CdI2-type SnSe2, [1-100] axis strained by -2.25%, remaining dimensions unchanged by PBE+D3(BJ) → mean nearest-neighbour (NN) spacing 2.703 angstrom, shortest Se–neighbor distance in the first coordination shell 2.703 angstrom, maximum distance from Se to its first-shell neighbors 2.726 angstrom